Relaxed structures from a DFT study of Pd on Sc's site in ScAl7N8 (Cm)

They can include metastable forms and reference structures, such as a clean host or a free molecule. Learned potentials proposed many of the starting structures, and made any amorphous part.

A periodic cell (Al28N32PdSc3, charge -2, atomic moments summing to 0.9 μB), relaxed in r2SCAN:
64
Lattice="-5.0116 6.3218 5.4805 5.0116 6.3218 -5.4805 -5.0257 6.3218 -5.484" pbc="T T T"
Al 0.03 11.075 -8.269
N -0.633 9.486 -7.428
Al -2.51 9.484 -7.336
Al -2.439 12.645 -7.318
N -0.534 12.645 -7.294
Al -0.034 6.319 -5.463
N 1.92 6.325 -5.47
Al -4.991 9.48 -5.478
N -3.034 9.497 -5.476
Sc -0.027 9.487 -5.491
N 2.034 9.497 -5.504
N -2.94 12.643 -5.485
Al -4.982 15.814 -5.48
N -3.03 15.789 -5.478
Pd -4.888 6.363 -5.252
Al -2.498 7.871 -4.556
Al 2.548 7.913 -4.564
N -0.59 7.826 -4.492
N -5.608 11.004 -4.518
Al -2.459 11.08 -4.531
N -0.58 11.151 -4.49
Al -2.457 14.208 -4.533
N -5.607 14.298 -4.518
N -5.64 17.156 -4.469
N -5.679 8.172 -4.446
Al -4.986 7.896 -2.788
Al -4.992 11.044 -2.753
Al -4.992 14.251 -2.755
N -3.069 4.726 -2.729
Al 0.032 4.758 -2.745
N 1.938 4.76 -2.727
N -3.072 7.923 -2.726
Al 0.026 7.888 -2.748
N 1.93 7.886 -2.723
N -3.088 11.043 -2.73
Al 0.023 11.113 -2.689
N -3.089 14.246 -2.733
N -0.631 6.322 -1.954
N -0.67 12.644 -2.006
Al -2.513 6.324 -1.858
Al -7.516 9.483 -1.857
N -5.639 9.49 -1.937
N -5.535 12.648 -1.86
Al -2.445 3.163 -1.832
N -0.528 3.175 -1.837
Al -2.438 9.483 -1.832
N -0.523 9.472 -1.838
Al -7.467 12.642 -1.835
Al -2.482 12.646 -1.822
Al -4.993 6.322 0.032
N -3.039 6.324 0.003
Sc 0.01 6.328 -0.02
Sc -5.022 9.481 -0.008
N -2.957 9.478 -0.016
N -7.758 12.631 -0.022
Al -2.465 4.723 0.929
Al -2.461 7.921 0.931
Al -7.498 11.082 0.925
Al -2.444 11.067 0.914
N -5.59 7.816 0.989
N -5.594 11.134 0.993
N -3.068 4.753 2.74
N -3.071 7.892 2.742
Al -4.992 7.854 2.792

A periodic cell (Al28N32PdSc3, charge +3), relaxed in HSE06 with forces of up to 0.11 eV/Å left:
64
Lattice="-5.0116 6.3218 5.4805 5.0116 6.3218 -5.4805 -5.0257 6.3218 -5.484" pbc="T T T"
Al 0.056 11.09 -8.152
N -0.635 9.527 -7.452
Al -2.516 9.505 -7.344
Al -2.469 12.644 -7.301
N -0.539 12.644 -7.276
Al -2.517 15.783 -7.344
N -3.121 6.322 -5.475
Al -0.02 6.322 -5.47
N 1.935 6.322 -5.466
Pd 4.962 6.322 -5.478
Al -4.94 9.525 -5.524
N -3.025 9.499 -5.476
Sc -0.054 9.501 -5.489
N 2.03 9.461 -5.473
N -2.99 12.644 -5.483
Al -4.94 15.763 -5.524
N -3.025 15.79 -5.476
N -5.582 7.906 -4.555
N -5.582 17.382 -4.556
N -0.64 7.808 -4.521
Al 2.45 7.897 -4.548
Al -2.503 7.952 -4.502
N -5.609 10.92 -4.506
Al -2.485 11.104 -4.523
Al -2.485 14.184 -4.523
N -5.609 14.368 -4.506
N -0.595 11.17 -4.443
N -3.083 4.726 -2.713
Al 0.005 4.781 -2.747
N 1.926 4.764 -2.745
Al -4.956 7.877 -2.672
N -3.083 7.918 -2.713
Al 0.005 7.864 -2.747
N 1.926 7.881 -2.745
Al -5.006 11.024 -2.743
Al 0.067 11.005 -2.728
N -3.09 11.061 -2.711
N -3.09 14.228 -2.711
Al -5.006 14.264 -2.743
N -5.648 9.439 -1.971
N -0.622 6.322 -1.922
Al -7.487 12.644 -1.905
Al -2.452 3.15 -1.812
N -0.531 3.175 -1.827
Al -2.499 6.322 -1.831
Al -2.453 9.494 -1.812
N -0.532 9.47 -1.828
N -5.587 12.644 -1.832
Al -2.617 12.644 -1.819
N -0.602 12.644 -1.817
N -3.018 6.322 0.025
Sc -0.031 6.322 0.016
Sc -5.066 9.465 -0.008
N -2.982 9.506 0.008
Al -4.97 6.323 0.064
Al -2.471 4.709 0.933
Al -2.471 7.935 0.933
Al -2.561 11.07 0.932
N -5.607 7.797 1.038
Al -7.515 11.014 0.979
N -5.652 11.158 0.96
N -3.072 4.742 2.756
N -3.072 7.903 2.756
Al -4.945 7.962 2.753

A periodic cell (Al28N32PdSc3, charge +2, net moment 1 μB), relaxed in HSE06 with forces of up to 0.16 eV/Å left:
64
Lattice="-5.0116 6.3218 5.4805 5.0116 6.3218 -5.4805 -5.0257 6.3218 -5.484" pbc="T T T"
Al 0.061 11.084 -8.159
N -0.624 9.514 -7.44
Al -2.508 9.497 -7.337
Al -2.454 12.643 -7.295
N -0.529 12.643 -7.276
Al -2.507 15.789 -7.337
N -3.098 6.322 -5.478
Al 0.027 6.322 -5.464
N 2.002 6.322 -5.479
Al -4.948 9.497 -5.499
N -3.025 9.481 -5.475
Sc -0.025 9.481 -5.49
N 2.06 9.459 -5.474
N -2.977 12.643 -5.478
Al -4.948 15.79 -5.499
N -3.025 15.805 -5.475
N -0.618 7.798 -4.512
N -5.56 7.912 -4.495
Al -2.492 7.925 -4.509
Al 2.51 7.901 -4.535
N -5.599 10.927 -4.501
Al -2.473 11.087 -4.537
N -0.583 11.15 -4.481
Al -2.473 14.2 -4.536
N -5.599 14.36 -4.501
N -5.56 17.375 -4.496
Al 0.066 11.027 -2.753
N -3.067 4.731 -2.709
Al 0.021 4.773 -2.739
N 1.94 4.762 -2.737
Al -4.95 7.881 -2.678
N -3.067 7.912 -2.709
Al 0.021 7.87 -2.739
N 1.94 7.881 -2.737
Al -4.994 11.03 -2.737
N -3.08 11.052 -2.723
N -3.08 14.235 -2.723
Al -4.994 14.257 -2.737
N -5.635 9.452 -1.959
N -0.598 12.643 -1.956
N -0.608 6.321 -1.918
Al -7.483 12.643 -1.877
Al -2.557 12.643 -1.858
Al -2.435 3.152 -1.819
N -0.517 3.16 -1.826
Al -2.486 6.322 -1.824
Al -2.435 9.491 -1.819
N -0.516 9.482 -1.826
N -5.571 12.643 -1.82
Al -4.969 6.321 0.049
N -3.012 6.321 0.029
Sc -0.016 6.321 0.017
Sc -5.037 9.484 -0.009
N -2.952 9.506 0.006
Pd -0.065 12.644 -0.04
Al -2.459 4.71 0.939
Al -2.459 7.933 0.939
Al -2.502 11.064 0.945
N -5.595 7.814 0.999
Al -7.503 11.04 0.971
N -5.63 11.167 0.969
Al -4.946 7.937 2.728
N -3.062 4.743 2.755
N -3.062 7.9 2.755

A periodic cell (Al28N32PdSc3, charge +1, net moment 2 μB), relaxed in HSE06 with forces of up to 0.12 eV/Å left:
64
Lattice="-5.0116 6.3218 5.4805 5.0116 6.3218 -5.4805 -5.0257 6.3218 -5.484" pbc="T T T"
Al 0.046 11.062 -8.187
N -0.626 9.497 -7.423
Al -2.51 9.494 -7.333
Al -2.449 12.643 -7.308
N -0.528 12.643 -7.296
N -3.072 6.322 -5.477
Al 0.035 6.321 -5.459
N 2.015 6.322 -5.468
Al -4.964 9.501 -5.485
N -3.03 9.492 -5.474
Sc -0.024 9.48 -5.482
N 2.054 9.471 -5.479
N -2.963 12.643 -5.484
Al -4.964 15.785 -5.484
N -3.029 15.795 -5.475
N -0.622 7.797 -4.513
Al -2.504 7.918 -4.521
Al 2.545 7.918 -4.538
N -5.569 8.012 -4.488
N -5.602 10.961 -4.5
Al -2.468 11.086 -4.536
N -0.582 11.151 -4.483
Al -2.468 14.201 -4.536
N -5.602 14.325 -4.5
N -5.57 17.275 -4.488
N -3.073 4.728 -2.714
Al 0.019 4.769 -2.746
N 1.938 4.759 -2.739
Al -4.965 7.902 -2.707
N -3.072 7.915 -2.714
Al 0.019 7.874 -2.746
N 1.938 7.884 -2.738
Al -4.995 11.037 -2.737
Al 0.054 11.048 -2.734
N -3.078 11.055 -2.721
Al -4.995 14.25 -2.737
N -3.078 14.232 -2.721
N -0.597 12.643 -1.959
N -0.615 6.321 -1.93
Al -7.52 9.471 -1.852
N -5.637 9.467 -1.943
Al -7.482 12.643 -1.862
Al -2.437 3.157 -1.821
N -0.519 3.168 -1.829
Al -2.497 6.322 -1.833
Al -2.436 9.486 -1.821
N -0.518 9.475 -1.829
N -5.564 12.643 -1.814
Al -2.521 12.643 -1.848
Al -4.978 6.321 0.04
N -3.024 6.321 0.021
Sc -0.005 6.321 0.004
Sc -5.035 9.485 -0.002
N -2.958 9.493 0.002
Pd -0.032 12.644 -0.004
Al -2.461 4.72 0.939
Al -2.461 7.923 0.939
Al -2.467 11.047 0.942
N -5.594 7.813 0.997
Al -7.516 11.047 0.96
N -5.634 11.168 0.968
Al -4.958 7.916 2.746
N -3.064 4.746 2.756
N -3.064 7.897 2.756

A periodic cell (Al28N32PdSc3, net moment 3 μB), relaxed in HSE06 with forces of up to 0.11 eV/Å left:
64
Lattice="-5.0116 6.3218 5.4805 5.0116 6.3218 -5.4805 -5.0257 6.3218 -5.484" pbc="T T T"
Al 0.029 11.059 -8.214
N -0.631 9.492 -7.421
Al -2.515 9.487 -7.33
Al -2.446 12.643 -7.305
N -0.526 12.643 -7.297
N -2.878 6.322 -5.483
Al 0.003 6.321 -5.457
N 1.941 6.321 -5.467
Al -4.983 9.477 -5.469
N -3.035 9.483 -5.47
Sc -0.016 9.485 -5.484
N 2.051 9.478 -5.484
N -2.966 12.643 -5.481
Al -4.983 15.81 -5.469
N -3.035 15.804 -5.47
Al 2.537 7.898 -4.551
N -0.585 7.82 -4.494
Al -2.469 7.898 -4.534
N -5.615 8.004 -4.49
N -5.605 10.965 -4.502
Al -2.474 11.08 -4.534
N -0.588 11.152 -4.487
Al -2.474 14.207 -4.534
N -5.605 14.322 -4.502
N -5.615 17.283 -4.49
N -3.078 4.731 -2.726
Al 0.031 4.762 -2.734
N 1.94 4.759 -2.727
Al -4.983 7.906 -2.734
N -3.078 7.913 -2.726
Al 0.031 7.881 -2.734
N 1.94 7.884 -2.727
Al -4.991 11.038 -2.74
N -3.083 11.047 -2.723
Al 0.034 11.072 -2.723
Al -4.991 14.249 -2.74
N -3.083 14.239 -2.723
N -0.643 12.643 -1.953
N -0.62 6.321 -1.93
N -5.642 9.473 -1.941
Al -2.44 3.161 -1.826
N -0.522 3.163 -1.825
Al -2.505 6.322 -1.842
Al -7.526 9.478 -1.85
Al -2.439 9.482 -1.826
N -0.521 9.479 -1.824
Al -7.455 12.643 -1.841
N -5.541 12.643 -1.837
Al -2.532 12.643 -1.825
Al -4.984 6.321 0.038
N -3.027 6.321 0.018
Sc -0.008 6.321 0.003
Sc -5.028 9.48 -0.003
N -2.961 9.486 -0.004
Pd -9.978 12.643 -0.018
Al -2.465 4.718 0.942
Al -2.464 7.924 0.942
Al -7.481 11.067 0.946
Al -2.475 11.067 0.93
N -5.599 7.813 0.993
N -5.597 11.145 0.986
N -3.073 4.753 2.757
Al -4.978 7.893 2.757
N -3.073 7.889 2.757

A periodic cell (Al28N32PdSc3, charge -1, net moment 2 μB), relaxed in HSE06 with forces of up to 0.12 eV/Å left:
64
Lattice="-5.0116 6.3218 5.4805 5.0116 6.3218 -5.4805 -5.0257 6.3218 -5.484" pbc="T T T"
Al 0.024 11.068 -8.214
N -0.632 9.486 -7.409
Al -2.517 9.487 -7.325
Al -2.443 12.643 -7.299
N -0.53 12.643 -7.275
Al -2.518 15.799 -7.324
N -2.861 6.322 -5.483
Al -0.011 6.322 -5.456
N 1.935 6.322 -5.471
Al -4.989 9.436 -5.455
N -3.037 9.482 -5.465
Sc 0.001 9.467 -5.486
N 2.066 9.47 -5.481
Sc -5.024 12.644 -5.478
N -2.956 12.643 -5.471
N -3.038 15.805 -5.464
Al -4.99 15.852 -5.457
N -0.595 7.819 -4.486
Al -2.492 7.878 -4.534
Al 2.569 7.888 -4.539
N -5.597 10.964 -4.513
Al -2.46 11.072 -4.531
N -0.574 11.127 -4.514
Al -2.46 14.215 -4.532
N -5.597 14.324 -4.514
N -5.611 8.009 -4.44
N -5.611 17.284 -4.448
N -3.077 4.727 -2.711
Al 0.024 4.761 -2.733
N 1.931 4.762 -2.718
Al -4.987 7.899 -2.729
N -3.077 7.915 -2.71
Al 0.024 7.882 -2.732
N 1.93 7.879 -2.717
Al -5 11.033 -2.744
N -3.095 11.039 -2.728
Al 0.03 11.085 -2.729
N -3.094 14.247 -2.727
Al -4.999 14.253 -2.745
N -0.678 12.639 -2.088
N -0.625 6.321 -1.92
N -5.645 9.481 -1.925
Al -2.435 3.157 -1.825
N -0.521 3.162 -1.825
Al -2.51 6.321 -1.838
Al -2.437 9.486 -1.824
N -0.523 9.479 -1.826
Al -7.476 12.643 -1.827
N -5.545 12.643 -1.846
Al -2.51 12.642 -1.843
Al -4.984 6.321 0.043
N -3.023 6.321 0.023
Sc -5.012 9.497 -0.004
N -2.947 9.495 0
Al -2.455 4.714 0.941
Al -2.455 7.928 0.94
Al -7.505 11.088 0.946
Al -2.444 11.078 0.94
N -5.586 7.835 0.968
N -5.607 11.146 0.993
N -3.067 4.746 2.747
N -3.068 7.897 2.747
Al -4.982 7.875 2.753
Pd -4.982 6.327 5.403

A periodic cell (Al28N32PdSc3, charge -2, net moment 1 μB), relaxed in HSE06:
64
Lattice="-5.0116 6.3218 5.4805 5.0116 6.3218 -5.4805 -5.0257 6.3218 -5.484" pbc="T T T"
Al 0 11.061 -8.26
N -0.631 9.479 -7.405
Al -2.511 9.486 -7.333
Al -2.444 12.642 -7.302
N -0.531 12.641 -7.276
Al -2.521 15.803 -7.326
Pd -4.684 6.478 -5.585
Al -0.142 6.313 -5.457
N 1.845 6.315 -5.466
Al -4.994 9.397 -5.465
N -3.023 9.497 -5.466
Sc -0.018 9.497 -5.476
N 2.034 9.481 -5.49
N -2.96 12.644 -5.472
N -3.034 15.79 -5.465
Al -5.007 15.868 -5.444
Al 2.517 7.865 -4.563
Al -2.468 7.889 -4.548
N -0.568 7.861 -4.463
N -5.691 8.009 -4.483
N -5.601 10.954 -4.525
Al -2.465 11.082 -4.522
N -0.583 11.157 -4.474
Al -2.462 14.206 -4.52
N -5.596 14.307 -4.526
N -5.648 17.261 -4.467
Al -5.019 7.889 -2.781
Al -4.999 11.025 -2.758
Al -4.999 14.253 -2.756
N -3.088 4.724 -2.72
Al 0.035 4.751 -2.724
N 1.933 4.763 -2.708
N -3.095 7.913 -2.732
Al 0.029 7.892 -2.719
N 1.927 7.882 -2.706
N -3.099 11.035 -2.728
Al 0.002 11.117 -2.675
N -3.101 14.253 -2.726
N -0.721 12.653 -1.961
Al -2.524 6.319 -1.853
N -0.636 6.322 -1.93
N -5.65 9.471 -1.937
N -5.528 12.638 -1.903
Al -2.447 3.16 -1.823
N -0.533 3.17 -1.82
Al -2.444 9.481 -1.832
N -0.53 9.482 -1.818
Al -2.55 12.646 -1.796
Al -7.453 12.651 -1.849
N -3.024 6.32 0.016
Sc -0.004 6.31 -0.002
Sc -5.01 9.467 -0.004
N -2.957 9.483 -0.017
N -7.566 12.615 -0.005
Al -4.984 6.324 0.051
Al -2.46 4.706 0.939
Al -2.452 7.934 0.932
Al -2.443 11.095 0.919
N -5.587 7.818 1.002
Al -7.475 11.053 0.952
N -5.576 11.088 1.018
N -3.085 4.753 2.747
N -3.067 7.901 2.732
Al -4.992 7.854 2.818

A periodic cell (Al28N32PdSc3, charge -3), relaxed in HSE06:
64
Lattice="-5.0116 6.3218 5.4805 5.0116 6.3218 -5.4805 -5.0257 6.3218 -5.484" pbc="T T T"
Al -0.003 11.075 -8.267
N -0.634 9.486 -7.409
Al -2.512 9.484 -7.333
Al -2.442 12.644 -7.293
N -0.532 12.643 -7.267
Al -0.228 6.319 -5.455
N 1.819 6.319 -5.468
Al -4.994 9.368 -5.455
N -3.021 9.501 -5.467
Sc -0.014 9.492 -5.476
N 2.039 9.474 -5.498
Sc -5.025 12.64 -5.481
N -2.955 12.644 -5.462
N -3.028 15.789 -5.464
Al -4.999 15.906 -5.452
Al 2.535 7.858 -4.561
Al -2.497 7.88 -4.542
N -5.594 10.956 -4.54
Al -2.456 11.078 -4.515
N -0.573 11.148 -4.479
Al -2.455 14.208 -4.515
N -5.592 14.325 -4.54
N -5.665 17.276 -4.464
N -0.572 7.885 -4.443
N -5.692 8.024 -4.446
Al -5.015 7.891 -2.781
Al -5.016 11.027 -2.763
Al -5.015 14.256 -2.763
N -3.092 4.725 -2.715
Al 0.034 4.744 -2.712
N 1.931 4.767 -2.699
N -3.092 7.914 -2.714
Al 0.028 7.897 -2.713
N 1.924 7.876 -2.696
N -3.117 11.028 -2.731
Al 0.019 11.128 -2.651
N -3.116 14.26 -2.731
N -0.769 12.639 -2.026
Al -2.521 6.32 -1.85
N -0.634 6.32 -1.923
N -5.647 9.48 -1.919
N -5.545 12.643 -1.929
Al -2.447 3.156 -1.826
N -0.536 3.163 -1.812
Al -7.526 9.48 -1.849
Al -2.445 9.486 -1.832
N -0.533 9.483 -1.814
Al -7.515 12.643 -1.829
Al -2.568 12.644 -1.799
Pd -9.586 12.719 -0.197
N -3.023 6.32 0.016
Sc -5.008 9.466 0.007
N -2.956 9.492 -0.02
N -7.435 12.624 0.012
Al -4.984 6.322 0.058
Al -2.449 4.697 0.927
Al -2.446 7.942 0.924
Al -2.457 11.109 0.917
N -5.583 7.817 1.005
Al -7.488 11.063 0.95
N -5.573 11.071 1.038
N -3.069 4.731 2.718
N -3.062 7.912 2.712
Al -4.987 7.836 2.841

A periodic cell (Al28N32PdSc3, charge +3), relaxed in DD-RSH-CAM with forces of up to 0.15 eV/Å left:
64
Lattice="-5.0116 6.3218 5.4805 5.0116 6.3218 -5.4805 -5.0257 6.3218 -5.484" pbc="T T T"
Al 0.058 11.092 -8.15
N -0.635 9.53 -7.454
Al -2.514 9.507 -7.346
Al -2.465 12.644 -7.302
N -0.535 12.644 -7.274
Al -2.515 15.781 -7.346
N -3.121 6.322 -5.474
Al -0.032 6.322 -5.469
N 1.925 6.322 -5.465
Pd 4.973 6.322 -5.478
Al -4.939 9.526 -5.526
N -3.025 9.5 -5.476
Sc -0.053 9.501 -5.489
N 2.031 9.457 -5.471
N -2.985 12.644 -5.484
Al -4.939 15.762 -5.526
N -3.025 15.788 -5.476
N -5.581 7.898 -4.558
Al 2.448 7.891 -4.55
N -5.581 17.39 -4.558
N -0.644 7.809 -4.52
Al -2.504 7.957 -4.498
N -5.609 10.918 -4.509
Al -2.482 11.107 -4.52
Al -2.482 14.181 -4.521
N -5.609 14.37 -4.509
N -0.594 11.169 -4.439
N -3.084 4.724 -2.711
Al 0.004 4.784 -2.748
N 1.925 4.764 -2.747
Al -4.954 7.875 -2.669
N -3.084 7.92 -2.712
Al 0.004 7.861 -2.748
N 1.925 7.88 -2.747
Al -5.008 11.019 -2.747
Al 0.068 11.002 -2.728
N -3.092 11.062 -2.709
N -3.092 14.226 -2.71
Al -5.008 14.269 -2.747
N -5.648 9.436 -1.973
N -0.623 6.322 -1.922
Al -7.487 12.644 -1.912
Al -2.45 3.148 -1.81
N -0.53 3.176 -1.828
Al -2.497 6.322 -1.832
Al -2.451 9.497 -1.81
N -0.531 9.469 -1.828
N -5.591 12.644 -1.836
Al -2.624 12.644 -1.814
N -0.602 12.644 -1.81
N -3.016 6.322 0.026
Sc -0.028 6.322 0.016
Sc -5.065 9.465 -0.009
N -2.981 9.51 0.009
Al -4.97 6.323 0.072
Al -2.468 4.705 0.932
Al -2.468 7.939 0.931
Al -2.563 11.075 0.93
N -5.606 7.798 1.041
Al -7.515 11.009 0.983
N -5.655 11.157 0.961
N -3.074 4.74 2.754
N -3.073 7.904 2.754
Al -4.944 7.964 2.753

A periodic cell (Al28N32PdSc3, charge +2, net moment 1 μB), relaxed in DD-RSH-CAM with forces of up to 0.15 eV/Å left:
64
Lattice="-5.0116 6.3218 5.4805 5.0116 6.3218 -5.4805 -5.0257 6.3218 -5.484" pbc="T T T"
Al 0.065 11.087 -8.157
N -0.626 9.518 -7.442
Al -2.507 9.498 -7.339
Al -2.448 12.643 -7.298
N -0.524 12.643 -7.271
Al -2.507 15.788 -7.339
N -3.101 6.322 -5.463
Al 0.002 6.322 -5.464
N 1.976 6.321 -5.475
Al -4.943 9.489 -5.506
N -3.022 9.486 -5.472
Sc -0.022 9.481 -5.492
N 2.062 9.452 -5.469
Sc -5.037 12.643 -5.466
N -2.969 12.643 -5.48
Al -4.943 15.798 -5.506
N -3.023 15.8 -5.472
N -0.627 7.803 -4.513
N -5.555 7.895 -4.499
Al -2.498 7.929 -4.5
Al 2.505 7.89 -4.539
N -5.594 10.919 -4.51
Al -2.466 11.091 -4.531
N -0.578 11.149 -4.478
Al -2.466 14.196 -4.531
N -5.594 14.367 -4.511
N -5.555 17.392 -4.5
N -3.067 4.724 -2.702
Al 0.02 4.776 -2.744
N 1.939 4.763 -2.739
Al -4.947 7.879 -2.676
N -3.067 7.919 -2.702
Al 0.02 7.867 -2.744
N 1.939 7.88 -2.739
Al -4.998 11.02 -2.746
Al 0.067 11.028 -2.748
N -3.085 11.056 -2.721
N -3.085 14.23 -2.721
Al -4.998 14.266 -2.746
N -5.638 9.447 -1.961
N -0.619 12.643 -1.973
N -0.608 6.322 -1.919
Al -7.488 12.643 -1.884
Al -2.433 3.145 -1.813
N -0.515 3.163 -1.829
Al -2.486 6.321 -1.828
Al -2.434 9.498 -1.813
N -0.516 9.48 -1.829
N -5.576 12.643 -1.829
Al -2.564 12.643 -1.846
N -3.005 6.322 0.028
Sc -5.034 9.484 -0.012
N -2.95 9.513 0.012
Pd -0.042 12.644 -0.019
Al -4.964 6.322 0.058
Al -2.452 4.707 0.934
Al -2.452 7.936 0.934
Al -2.506 11.075 0.942
N -5.59 7.816 1.003
Al -7.51 11.035 0.98
N -5.639 11.162 0.968
Al -4.945 7.937 2.733
N -3.061 4.741 2.75
N -3.061 7.902 2.75

A periodic cell (Al28N32PdSc3, charge +1, net moment 2 μB), relaxed in DD-RSH-CAM with forces of up to 0.19 eV/Å left:
64
Lattice="-5.0116 6.3218 5.4805 5.0116 6.3218 -5.4805 -5.0257 6.3218 -5.484" pbc="T T T"
Al 0.045 11.061 -8.188
N -0.627 9.498 -7.424
Al -2.51 9.495 -7.334
Al -2.447 12.643 -7.308
N -0.528 12.643 -7.297
N -3.064 6.322 -5.477
Al 0.034 6.321 -5.457
N 2.016 6.322 -5.468
Al -4.966 9.501 -5.483
N -3.03 9.492 -5.475
Sc -0.023 9.48 -5.483
N 2.054 9.471 -5.478
N -2.962 12.643 -5.485
Al -4.966 15.786 -5.483
N -3.03 15.794 -5.475
N -0.625 7.796 -4.512
Al -2.504 7.922 -4.518
Al 2.545 7.918 -4.538
N -5.571 8.012 -4.488
N -5.602 10.961 -4.5
Al -2.467 11.087 -4.536
N -0.583 11.152 -4.482
Al -2.467 14.2 -4.535
N -5.602 14.326 -4.5
N -5.571 17.274 -4.488
N -3.075 4.728 -2.713
Al 0.018 4.771 -2.747
N 1.937 4.759 -2.739
Al -4.966 7.903 -2.708
N -3.074 7.915 -2.713
Al 0.018 7.872 -2.747
N 1.937 7.884 -2.739
Al -4.995 11.035 -2.739
Al 0.053 11.049 -2.735
N -3.079 11.055 -2.721
N -3.079 14.231 -2.721
Al -4.996 14.252 -2.738
N -0.597 12.643 -1.959
N -0.617 6.321 -1.931
Al -7.52 9.47 -1.854
N -5.638 9.467 -1.944
Al -7.481 12.643 -1.867
Al -2.436 3.156 -1.82
N -0.519 3.168 -1.829
Al -2.498 6.322 -1.833
Al -2.435 9.487 -1.82
N -0.519 9.475 -1.829
N -5.566 12.643 -1.814
Al -2.521 12.643 -1.847
Al -4.979 6.321 0.042
N -3.023 6.321 0.022
Sc -0.004 6.321 0.003
Sc -5.035 9.485 -0.002
N -2.957 9.494 0.002
Pd -0.015 12.644 -0.002
Al -2.459 4.718 0.939
Al -2.459 7.924 0.939
Al -2.466 11.047 0.942
N -5.594 7.813 0.998
Al -7.515 11.043 0.963
N -5.636 11.169 0.968
Al -4.959 7.916 2.745
N -3.066 4.745 2.756
N -3.066 7.898 2.756

A periodic cell (Al28N32PdSc3, net moment 3 μB), relaxed in DD-RSH-CAM with forces of up to 0.15 eV/Å left:
64
Lattice="-5.0116 6.3218 5.4805 5.0116 6.3218 -5.4805 -5.0257 6.3218 -5.484" pbc="T T T"
Al 0.027 11.055 -8.215
N -0.632 9.489 -7.421
Al -2.515 9.486 -7.331
Al -2.444 12.643 -7.306
N -0.526 12.643 -7.3
N -2.886 6.322 -5.483
Al 0.006 6.321 -5.454
N 1.946 6.321 -5.466
Al -4.986 9.481 -5.466
N -3.035 9.481 -5.469
Sc -0.015 9.483 -5.484
N 2.053 9.479 -5.485
N -2.964 12.643 -5.482
Al -4.985 15.806 -5.466
N -3.035 15.806 -5.469
N -0.585 7.818 -4.493
Al -2.466 7.894 -4.535
Al 2.539 7.901 -4.55
N -5.615 8.006 -4.49
N -5.607 10.967 -4.5
Al -2.473 11.081 -4.534
N -0.589 11.152 -4.491
Al -2.472 14.206 -4.534
N -5.607 14.319 -4.5
N -5.615 17.28 -4.49
N -3.08 4.731 -2.728
Al 0.03 4.763 -2.734
N 1.94 4.758 -2.727
Al -4.984 7.91 -2.735
N -3.079 7.912 -2.727
Al 0.031 7.88 -2.734
N 1.94 7.885 -2.727
Al -4.991 11.038 -2.741
N -3.083 11.047 -2.723
Al 0.031 11.073 -2.728
Al -4.991 14.249 -2.74
N -3.083 14.239 -2.724
N -0.641 12.643 -1.954
N -0.621 6.321 -1.931
Al -7.526 9.479 -1.85
N -5.643 9.475 -1.941
Al -2.438 3.161 -1.826
N -0.522 3.162 -1.824
Al -2.504 6.322 -1.843
Al -2.437 9.482 -1.826
N -0.521 9.481 -1.824
Al -7.452 12.643 -1.839
N -5.541 12.643 -1.835
Al -2.53 12.643 -1.826
Al -4.985 6.321 0.037
N -3.027 6.321 0.017
Sc -0.007 6.321 0.003
Sc -5.026 9.482 -0.003
N -2.959 9.485 -0.005
Pd -9.988 12.643 -0.015
Al -2.464 4.718 0.943
Al -2.463 7.925 0.943
Al -7.477 11.07 0.946
Al -2.473 11.064 0.931
N -5.6 7.813 0.99
N -5.596 11.147 0.988
N -3.075 4.755 2.758
Al -4.98 7.892 2.752
N -3.075 7.888 2.758

A periodic cell (Al28N32PdSc3, charge -1, net moment 2 μB), relaxed in DD-RSH-CAM:
64
Lattice="-5.0116 6.3218 5.4805 5.0116 6.3218 -5.4805 -5.0257 6.3218 -5.484" pbc="T T T"
Al 0.022 11.062 -8.219
N -0.633 9.484 -7.407
Al -2.516 9.485 -7.325
Al -2.441 12.643 -7.301
N -0.53 12.643 -7.282
Al -2.518 15.801 -7.324
N -2.861 6.322 -5.481
Al -0.007 6.322 -5.45
N 1.944 6.322 -5.469
N -3.037 9.48 -5.465
Sc 0.002 9.467 -5.486
N 2.067 9.473 -5.482
Sc -5.023 12.644 -5.48
N -2.956 12.643 -5.473
Al -4.993 15.842 -5.45
N -3.039 15.807 -5.464
Al -4.991 9.446 -5.448
N -0.59 7.82 -4.485
Al -2.486 7.874 -4.535
Al 2.572 7.894 -4.536
N -5.6 10.971 -4.509
Al -2.46 11.072 -4.533
N -0.576 11.13 -4.518
Al -2.461 14.214 -4.533
N -5.6 14.317 -4.51
N -5.612 17.276 -4.45
N -5.611 8.016 -4.443
N -3.079 4.727 -2.713
Al 0.024 4.761 -2.732
N 1.93 4.76 -2.717
Al -4.989 7.904 -2.735
N -3.078 7.914 -2.712
Al 0.024 7.881 -2.731
N 1.93 7.881 -2.716
Al -4.999 11.033 -2.744
N -3.095 11.038 -2.729
Al 0.026 11.087 -2.736
N -3.094 14.248 -2.729
Al -4.999 14.253 -2.744
N -0.681 12.639 -2.092
N -0.626 6.321 -1.922
N -5.646 9.483 -1.924
Al -2.434 3.158 -1.825
N -0.521 3.16 -1.823
Al -2.511 6.321 -1.841
Al -2.436 9.484 -1.824
N -0.523 9.482 -1.824
Al -7.468 12.644 -1.822
N -5.54 12.643 -1.843
Al -2.512 12.642 -1.847
Al -4.986 6.321 0.038
N -3.024 6.321 0.022
Sc -5.011 9.497 -0.004
N -2.946 9.491 0
Al -2.455 4.716 0.944
Al -2.455 7.927 0.943
Al -7.499 11.091 0.945
Al -2.441 11.071 0.942
N -5.589 7.833 0.964
N -5.603 11.145 0.995
Al -4.987 7.874 2.745
N -3.072 7.894 2.75
N -3.071 4.749 2.75
Pd -4.988 6.326 5.416
